First-principles data

Q: What does DFT (PBEsol) give for Ge3Se4Sn in #8?
A: The mean bond length at the Se site for 6-fold coordination is 2.849 Å.